First-principles data

| Crystal | Case | Theory | Remark | Total energy minus that of the AbbA BaB structure [meV per unit cell] |
|---|---|---|---|---|
| antiparallel bilayer of H-WTe2 on GaS in AbbA CbC stacking | bottom-up stacking notation, uppercase anions, strained into a commensurate 1×1 cell | HSE06-D3(BJ) on r²SCAN+rVV10 geometries | not checked against measurements; sensitive to the layer spacing, which this method didn't relax | 18.38 |